DFT results

orthorhombic LaNi3Zn2 (110) surface (Cmcm), t_film = 18.4 Å | HSE06 hybrid DFT (remark: doubtful: it includes the strain energy of another functional's geometry) | surface energy γ 1.19 J m-2
trigonal BaYPt2P2 (11-20) surface (P-3m1), t_film = 4.1 Å | r2SCAN meta-GGA | surface energy γ 1.08 J m-2
cubic UAs (110) surface (Pm-3m), t_film = 12.2 Å | MACE-MPA-0 (machine-learned potential) | surface energy γ 0.92 J m-2
MoNiCu2 (P4mm), (110) surface, 3.7 Å film | GGA-PBEsol | surface energy γ 2.30 J m-2